DFT results

1. hexagonal GdGaGe (gadolinium gallium germanide) [No. 187]: r2SCAN net magnetic moment μ 2.35 μB/atom